Simulation summary

Sn₂Si₃Ge₁₁ [Pm, #6] | DFT (LDA) | Sn₅Ge₁₁–Si₅Ge₁₁ mixing energy (Pm endmembers as reference): 20.74 meV/atom